Calculated properties

1. mercury telluride (I-4m2), (100) slab, 11.8 Å film: r2SCAN+rVV10 (remark: doubtful: it includes the strain energy of another functional's geometry) surface energy 0.24 J/m2
2. LiAuSn2 (P-3m1), (10-10) slab, 11.3 Å film: rev-vdW-DF2 (remark: doubtful: it includes the strain energy of another functional's geometry) surface energy 0.76 J/m2
3. orthorhombic nickel monosilicide (Pnma), (001) slab, 13.8 Å film: DFT-PBE (remark: doubtful: it includes the strain energy of another functional's geometry) surface energy 1.95 J/m2
4. anti-CdI2-type dititanium oxide (P-3m1), (10-11) slab, 11.4 Å film: MACE-MPA-0 (machine-learned potential) surface energy 1.59 J/m2
5. marcasite-type ruthenium diphosphide (Pnnm), (100) slab, 10.2 Å film: DFT-PBEsol surface energy 2.74 J/m2
6. GaAlN2 (P3m1), (11-20) surface, 7.9 Å film: PET-MAD-S 1.6 (machine-learned potential) surface energy 2.19 J/m2
7. Co2NiSi6 (P-3m1), (11-20) slab, 7.5 Å film: PET-OMat-S (machine-learned potential) surface energy 1.53 J/m2
8. Ti2CN (C2/m), (010) slab, 6.0 Å film: PET-OMat-S (machine-learned potential) surface energy 3.00 J/m2
9. GeSb2Se4 (R-3m), (11-20) slab, 5.8 Å film: vdW-DF-C09 (remark: doubtful: it includes the strain energy of another functional's geometry) surface energy 0.37 J/m2
10. B2 RuAl (Pm-3m), (110) surface, 8.4 Å film: PET-OMAD-S (machine-learned potential) surface energy 2.35 J/m2
11. NaAlO2 (Pna21), (010) surface, 7.1 Å film: SCAN (remark: doubtful: it includes the strain energy of another functional's geometry) surface energy 1.58 J/m2
12. dhcp palladium, (0001) slab, 11.3 Å film: DFT-PBE surface energy 1.33 J/m2; vs lab value: Pd (fcc, Fm-3m): mean surface energy = 2.1 J/m²
13. TiAlN2 (P3m1), (11-20) slab, 9.5 Å film: DFT-PBEsol surface energy 1.79 J/m2
14. InGa2N3 (Imm2), (010) slab, 20.0 Å film: rev-vdW-DF2 (remark: doubtful: it includes the strain energy of another functional's geometry) surface energy 1.85 J/m2
15. chromium(III) fluoride (R-3c), (10-10) slab, 4.3 Å film: DFT-PBEsol surface energy 0.55 J/m2
16. α-sodium disulfide, (10-10) slab, 11.1 Å film: PET-OMAD-S+D3(BJ) (machine-learned potential) surface energy 0.74 J/m2